{"formula": "NaCa", "sg": "#123", "xc": "PBEsol", "DOS near EF (about ±0.2 eV) [states/eV per atom]": 0.751}